First-principles data

r²SCAN run on Cd4BeS5 (I-4) finished: maximum directional lattice thermal conductivity at 300 K from the Boltzmann transport equation with r2SCAN = 6.31 W/(m·K)
Meep, on r2SCAN run on CuSn₂As₃ (Cc, no. 9) finished: polarization extinction ratio (PER) of the wire grid at 248 nm = 30.2 dB, WGP transmittance at 248 nm = 50 %
r2SCAN+rVV10 run on ZnIn₂SnP₄ (I-42m, no. 121) finished: theoretical Kane parameter Ep for the transition across the lowest direct bandgap = 7.95 eV
r²SCAN run on NaInP2Se6 (Fdd2), (101) surface (remark: may be polar) finished: surface energy γ = 0.25 J/m2
r2SCAN+U run on manganese titanate-II (remark: without scattering by spins) finished: r2SCAN+U phonon thermal conductivity in the a direction at 300 K from Boltzmann transport theory = 7.61 W/(m·K), κ_lat,b (300 K, BTE, r²SCAN+U) = 7.61 W/(m·K), phonon thermal conductivity in the c direction at 300 K from the BTE with r2SCAN+U force constants = 7.40 W/(m·K), maximum directional κL at 300 K from the r2SCAN+U phonon Boltzmann transport equation = 7.61 W/(m·K), average κL at 300 K without isotope scattering (r2SCAN+U, phonon BTE) = 7.55 W/(m·K)
HSE06, with r2SCAN's spin-orbit correction run on Ag₂HgGeSeS₃ (Cm, no. 8) finished: theoretical bandgap of the photodiode absorber = 1.10 eV
r²SCAN run on SrGaGe (P6₃/mmc, no. 194) finished: r2SCAN logarithmically averaged phonon energy ħω_log = 10.5 meV, intrinsic London penetration depth calculated with r²SCAN = 91 nm, r2SCAN superconducting coherence length in the clean limit = 105 nm, superconducting gap variation over the Fermi surface (r2SCAN) = 38 %, twice the first moment of the Eliashberg function α²F(ω) in r2SCAN = 111 meV²
phonons at Γ and the response to a field (r2SCAN) run on MgZnTe2 (P-4m2) finished: relative permittivity εr (static, AMSET input) = 8.9, effective PO phonon energy ħω_PO = 28 meV
r²SCAN run on HoCoGe₃ (Cmmm, no. 65) finished: rigidity modulus = 61 GPa, elastic modulus = 155 GPa
Boltzmann equation in r2SCAN run on thortveitite-type indium disilicate finished: relative coherence contribution to the lattice thermal conductivity at 300 K (BTE, r2SCAN) = 2.80 %, maximum-to-minimum directional phonon thermal conductivity ratio at 300 K from the r²SCAN functional = 1.37, lowest directional κL at 300 K (r2SCAN) = 7.90 W/(m·K), mean relative phonon linewidth at 300 K (r2SCAN) = 1.6 %, direction-averaged lattice contribution to the thermal conductivity at 300 K from Boltzmann transport theory at the r2SCAN level = 9.21 W/(m·K)
HSE06 run on Bi₂O₂Se (bismuth oxyselenide) (I4/mmm, no. 139) finished: theoretical energy band gap = 1.14 eV
r²SCAN run on CdSb₂O₆ (P-31m, no. 162) finished: incompressibility = 128 GPa
r²SCAN run on Hf₂NiGa₃ (R-3m, no. 166) finished: incompressibility = 145 GPa
r²SCAN run on TiNbC₂ (R-3m, no. 166) finished: formation enthalpy = -0.84 eV per atom
phonons at Γ and the response to a field (r2SCAN) run on BeAs₂ (I4₁22, no. 98) finished: relative permittivity εr (static, AMSET input) = 19.0, effective PO phonon energy ħω_PO = 49 meV
r2SCAN+rVV10 run on BaP4Te2 (Pnma), (001) surface finished: surface energy γ = 0.48 J/m2
r²SCAN run on V₅C₂(1 5 -2) surface (C2/m, no. 12) finished: E_vac − EF = 3.45 eV
r²SCAN run on Ho₂Ir₂Al (Immm, no. 71) finished: volume = 19.8 A^3/atom
HSE06, on the structure from r2SCAN+U run on CoP₂O₆ (cobalt metaphosphate) (C2/c, no. 15) finished: high-frequency dielectric constant (HSE06) = 2.67
r²SCAN run on CdBeS₂ (Pna2₁, no. 33) finished: theoretical minimum direct band gap = 3.04 eV
r²SCAN run on DyMnFe (Imma), (121) surface finished: surface energy γ = 1.36 J/m2
Meep, on r2SCAN run on face-centered cubic silver finished: polarization extinction ratio (PER) of the wire grid at 365 nm = 4.9 dB, WGP transmittance at 365 nm = 52 %
r²SCAN run on MgAlBO4 (Pnma) finished: rigidity modulus = 122 GPa, elastic modulus = 299 GPa
r2SCAN, from the optical spectrum run on Ti4Mn3Pt (Pmmm) finished: Drude plasma frequency = 3.98 eV